[r²SCAN+rVV10 shifted to the HSE06 gap] orthorhombic C2H6O6Sr (space group P212121): refractive index for 589 nm light polarised parallel to the a-axis = 1.51, RI at 589 nm (along b) = 1.58, real part of the refractive index for E ∥ c at 589 nm = 1.56
[r²SCAN] trigonal Au4In3Sb3 (space group P3m1): Au–In nearest-neighbor distance = 2.78 Å, Au–Sb nearest-neighbor distance = 2.80 Å
[r²SCAN] tetragonal Mn2ZnGe (space group P4/mmm): modulus of elasticity in shear = 66.1 GPa, Young's modulus of elasticity = 161 GPa, Poisson's ratio σ = 0.22, ρ_calc = 7.32 g/cc, B = 96.4 GPa, universal elastic anisotropy index = 0.11
[r²SCAN+rVV10 shifted to the HSE06 gap] tetragonal ordered FeTe0.75S0.25 (space group P4mm): index of refraction at 589 nm for light polarized perpendicular to the c-axis = 5.12, real part of the refractive index for E ∥ c at 589 nm = 3.52
[r²SCAN] rhombohedral Ti3Zn4 (space group R-3): ħω_p (intraband, unscreened) = 2.18 eV, minimum principal-axis bare plasma energy ħω_p,min = 2.02 eV, lowest plasmon energy = 15.21 eV, opaque-surface solar absorptance α_sol = 45 %, daylight transmittance of a 10 nm film = 23 %, bandwidth of hyperbolic dispersion = 0.00 eV
[r²SCAN] Ca3LaPt2 (space group Pmc21): σ_abs/V for a small spherical nanoparticle in water at λ = 400–700 nm = 31 μm²/μm³, σ_abs/V for a small spherical nanoparticle in water at λ = 700–1350 nm = 6.1 μm²/μm³
[r²SCAN+rVV10] rhombohedral CsK2Au3Bi2 (space group R-3m): conduction-band effective mass = 0.21 m_e
[r²SCAN] tetragonal La2Au3ZnGa4 (space group P-4m2): V/N = 21 Å^3/atom